Au3Ag3Sn2 in Amm2 / PBEsol (remark: doubtful) / density of states within about 0.2 eV of the Fermi level: 0.310 states/eV per atom
TaC in P63/mmc / LAK / density of states within about 0.2 eV of the Fermi level: 0.390 states/eV per atom / mean Fermi velocity: 6.747 10⁵ m/s
NiAs-type CrTe / PBE / density of states within about 0.2 eV of the Fermi level: 0.520 states/eV per atom / spin polarisation near the Fermi level: 48.10 % / largest spin moment on one atom: 3.651 μB; vs experiment: ordered moment = 2.45 μB (NiAs type, for Cr)
CaHfPd4P4 in C2/m, -1% uniaxial strain along [010] / PBE / density of states within about 0.2 eV of the Fermi level: 0.305 states/eV per atom / energy relative to the unstrained cell: 0.644 meV/atom / uniaxial stress, positive in tension: -1.226 GPa
ordered Na0.5Li0.5VSe2 in P2/m, -0.75% uniaxial strain along [001] / PBEsol / density of states within about 0.2 eV of the Fermi level: 0.990 states/eV per atom / spin polarisation near the Fermi level: 99.70 % / largest spin moment on one atom: 1.861 μB / energy relative to the unstrained cell: 0.334 meV/atom / uniaxial stress, positive in tension: -0.495 GPa
MoNbSeTe3 in P3m1 / rev-vdW-DF2 / density of states within about 0.2 eV of the Fermi level: 0.629 states/eV per atom
LaPd2Ge2 in I4/mmm, +3% uniaxial strain along [100], other dimensions held / PBE / density of states within about 0.2 eV of the Fermi level: 0.557 states/eV per atom / energy relative to the unstrained cell: 8.004 meV/atom / uniaxial stress, positive in tension: 4.239 GPa
PbVCSn in P3m1, at 12 GPa / PBEsol / density of states within about 0.2 eV of the Fermi level: 0.772 states/eV per atom
hcp Mg in P63/mmc, at 1.5 GPa / r2SCAN / density of states within about 0.2 eV of the Fermi level: 0.375 states/eV per atom / Drude plasma energy (mean over directions): 7.350 eV / Drude plasma energy (in the basal plane): 7.101 eV / Drude plasma energy (along c): 7.825 eV / resistivity times mean free path, ρλ (mean over directions): 10.41 10⁻¹⁶ Ω m² / resistivity times mean free path, ρλ (in the basal plane): 11.03 10⁻¹⁶ Ω m²
PtIr2Al6 in Pmmm, +1% biaxial strain in the (001) plane, other dimensions held / PBEsol / density of states within about 0.2 eV of the Fermi level: 0.408 states/eV per atom / energy relative to the unstrained cell: 4.191 meV/atom / mean in-plane stress, positive in tension: 3.781 GPa
ordered Hf0.25Ti0.75Si in Pm, +3% biaxial strain in the (001) plane / PBEsol / density of states within about 0.2 eV of the Fermi level: 0.314 states/eV per atom / energy relative to the unstrained cell: 22.95 meV/atom / mean in-plane stress, positive in tension: 7.972 GPa
ordered GaAs0.5Sb0.5 in R3m / LDA (remark: doubtful) / density of states within about 0.2 eV of the Fermi level: 0.027 states/eV per atom
ordered W0.5Mo0.5N in P3m1, +2% biaxial strain in the (10-10) plane / PBE / density of states within about 0.2 eV of the Fermi level: 0.703 states/eV per atom / energy relative to the unstrained cell: 13.56 meV/atom / mean in-plane stress, positive in tension: 8.918 GPa
L10 PtZn / PBE / density of states within about 0.2 eV of the Fermi level: 0.214 states/eV per atom / mean Fermi velocity: 11.73 10⁵ m/s
SnSb in P-6m2, on the lattice of PbSb / PBEsol / density of states within about 0.2 eV of the Fermi level: 0.579 states/eV per atom
Fe2RhCo in Cmmm, +0.5% biaxial strain in the (100) plane / PW91 / density of states within about 0.2 eV of the Fermi level: 0.911 states/eV per atom / spin polarisation near the Fermi level: -62.27 % / largest spin moment on one atom: 2.936 μB
gamma-TiCu / LAK / density of states within about 0.2 eV of the Fermi level: 0.544 states/eV per atom / mean Fermi velocity: 3.988 10⁵ m/s
VNbCP in P-6m2, -2.4% biaxial strain in the (10-10) plane / PBE / density of states within about 0.2 eV of the Fermi level: 0.381 states/eV per atom / energy relative to the unstrained cell: 20.07 meV/atom / mean in-plane stress, positive in tension: -11.18 GPa
rock salt HfC / r2SCAN / density of states within about 0.2 eV of the Fermi level: 0.129 states/eV per atom
AuAg2Bi2 in Cmce, at 0.5 GPa / PBE / density of states within about 0.2 eV of the Fermi level: 0.427 states/eV per atom
MoPtSi in I4mm / LAK / density of states within about 0.2 eV of the Fermi level: 0.816 states/eV per atom / mean Fermi velocity: 4.172 10⁵ m/s
Ni2AsBr in P-6m2, at 15 GPa / PBE / density of states within about 0.2 eV of the Fermi level: 0.561 states/eV per atom / mean Fermi velocity: 3.943 10⁵ m/s
Co3NiSi4 in R3, on the lattice of Co3PtSi4 / PBE / density of states within about 0.2 eV of the Fermi level: 0.421 states/eV per atom
Si2SeCTe5 in P3m1 / PBE (remark: doubtful: the average over energy may be far from the value at the Fermi level itself, and can even change the other way) / density of states within about 0.2 eV of the Fermi level: 0.146 states/eV per atom